formula; case; theory; remark; core-level C 1s binding-energy shift (relative to C bonded to 3 H and N in gaseous Hf(NEtMe)4, a mean over 4 such atoms) [eV]
α-SiO2(0001) (quartz) with 9.7 geminal Si–OH groups per nm²; "C atom (in C12H33HfN4; bonded to 3 H and N; 1.6 Å above the adsorbate-free surface's top heavy atom; one of 2 alike) of reacted Hf(NEtMe)4 (turned into C12H33HfN4 (with H from the slab, on O)), at a coverage of 0.70/nm²"; PBEsol ΔSCF on r2SCAN+rVV10 geometries; "not checked against measurements; other products may be lower"; -0.67